Computed values

Compound	System	Functional	Remark	Result
amorphous In-Zn oxide (In:Zn = 5:1)	In atom (bonded to 5 O; 3.60 Å from the defect) at interstitial H (charge -1; as a hydroxyl; nearest metals Zn at 2.5 Å, In at 2.6 Å, In at 2.9 Å, In at 2.9 Å and In at 3.0 Å)	r2SCAN meta-GGA	such values missed their lab check, which had only other elements; a learned potential made the glass; it may ionize in a larger cell; metals trap two of the electrons, and in HSE06 such forms are almost never as stable as charge +1	indium-115 quadrupolar coupling C_Q 71 MHz; quadrupole asymmetry parameter η 0.47
amorphous phase of In-Ga-Zn-O with 2:1:3 cation stoichiometry	In atom (bonded to 6 O; 3.73 Å from the defect) at interstitial H (charge -1; as H on metal; nearest metals Zn at 1.9 Å, In at 1.9 Å, Zn at 2.1 Å, Zn at 2.2 Å and In at 3.4 Å)	r2SCAN meta-GGA	such values missed their lab check, which had only other elements; a learned potential made the glass; usually not the lowest form at this charge; includes a lasting rearrangement of the glass	indium-115 quadrupolar coupling C_Q 215 MHz; quadrupole asymmetry parameter η 0.66
amorphous In-Ga mixed oxide with a molar In-to-Ga ratio of 1:1	In atom (bonded to 6 O at 2.12 to 2.36 Å), quenched sample no. 6, free of defects	LAK on r2SCAN geometries	such values missed their lab check, which had only other elements; a learned potential made the glass	indium-115 quadrupolar coupling C_Q 232 MHz
amorphous phase of In-Ga-Zn-O with 2:3:1 cation stoichiometry	In atom (bonded to 6 O; to 5 O without the defect; 3.38 Å from the defect) at an O vacancy (charge +2; the missing O was bonded to 2 In, 1 Ga and 1 Zn; nearest metals In at 2.3 Å, In at 2.6 Å, Zn at 2.7 Å, Ga at 2.7 Å and In at 3.4 Å)	HSE06 on r2SCAN geometries	such values missed their lab check, which had only other elements; a learned potential made the glass	indium-115 quadrupolar coupling C_Q 215 MHz
amorphous In-Ga-Zn oxide (In:Ga:Zn = 4:1:1)	In atom (bonded to 6 O; 3.83 Å from the defect) at an O vacancy (charge +2; the missing O was bonded to 3 In and 2 Zn; nearest metals In at 2.3 Å, Zn at 2.5 Å, In at 2.5 Å, Zn at 2.5 Å and In at 2.6 Å)	r2SCAN meta-GGA	such values missed their lab check, which had only other elements; a learned potential made the glass; includes a lasting rearrangement of the glass; the sign means little, as η is near 1	indium-115 quadrupolar coupling C_Q 153 MHz; quadrupole asymmetry parameter η 0.94
amorphous phase of In-Ga-Zn-O with 3:2:1 cation stoichiometry	In atom (bonded to 5 O; 3.45 Å from the defect) at an O vacancy (charge +2; the missing O was bonded to 1 In and 2 Ga; nearest metals In at 2.3 Å, Ga at 2.3 Å, Ga at 2.4 Å, In at 2.9 Å and In at 3.4 Å)	HSE06 on r2SCAN geometries	such values missed their lab check, which had only other elements; a learned potential made the glass; includes a lasting rearrangement of the glass	indium-115 quadrupolar coupling C_Q 232 MHz
amorphous In-Zn mixed oxide with a molar In-to-Zn ratio of 1:5	In atom (bonded to 6 O; 2.70 Å from the defect) at interstitial H (charge +1; as a hydroxyl; nearest metals Zn at 2.4 Å, Zn at 2.4 Å, Zn at 2.5 Å, In at 2.7 Å and Zn at 2.7 Å)	LAK on r2SCAN geometries	such values missed their lab check, which had only other elements; a learned potential made the glass	indium-115 quadrupolar coupling C_Q 199 MHz
amorphous In-Zn oxide (In:Zn = 1:1)	In atom (bonded to 6 O; 3.67 Å from the defect) at an O vacancy (charge +2; the missing O was bonded to 2 In and 2 Zn; nearest metals Zn at 2.1 Å, In at 2.3 Å, Zn at 2.5 Å, In at 3.0 Å and In at 3.6 Å)	r2SCAN meta-GGA	such values missed their lab check, which had only other elements; a learned potential made the glass; includes a lasting rearrangement of the glass	indium-115 quadrupolar coupling C_Q -76 MHz; quadrupole asymmetry parameter η 0.46
amorphous In-Zn oxide (In:Zn = 2:1)	In atom (bonded to 6 O; 3.68 Å from the defect) at an O vacancy (charge 0; the missing O was bonded to 3 In; nearest metals In at 1.6 Å, In at 2.0 Å, In at 2.4 Å, Zn at 3.1 Å and In at 3.5 Å)	HSE06 on r2SCAN geometries	such values missed their lab check, which had only other elements; a learned potential made the glass	indium-115 quadrupolar coupling C_Q -98 MHz
amorphous In-Zn oxide (In:Zn = 1:2)	In atom (bonded to 5 O; to 6 O without the defect; 2.38 Å from the defect) at an O vacancy (charge 0; the missing O was bonded to 3 In and 2 Zn; nearest metals Zn at 1.6 Å, In at 1.9 Å, In at 2.4 Å, Zn at 2.4 Å and In at 2.7 Å)	LAK on r2SCAN geometries	such values missed their lab check, which had only other elements; a learned potential made the glass; includes a lasting rearrangement of the glass; the sign means little, as η is near 1	indium-115 quadrupolar coupling C_Q 222 MHz
amorphous In-Ga oxide (In:Ga = 2:1)	In atom (bonded to 5 O; to 6 O without the defect; 3.71 Å from the defect) at interstitial H (charge -1; as H on metal; nearest metals Ga at 1.6 Å, In at 2.3 Å, In at 2.9 Å, In at 3.5 Å and In at 3.6 Å)	LAK on r2SCAN geometries	such values missed their lab check, which had only other elements; a learned potential made the glass; usually not the lowest form at this charge; includes a lasting rearrangement of the glass	indium-115 quadrupolar coupling C_Q 480 MHz
amorphous In-Ga mixed oxide with a molar In-to-Ga ratio of 1:2	In atom (bonded to 6 O; 3.53 Å from the defect) at interstitial H (charge -1; as H on metal; nearest metals Ga at 1.7 Å, Ga at 1.9 Å, In at 3.3 Å, Ga at 3.4 Å and Ga at 3.4 Å)	HSE06 on r2SCAN geometries	such values missed their lab check, which had only other elements; a learned potential made the glass; usually not the lowest form at this charge	indium-115 quadrupolar coupling C_Q 168 MHz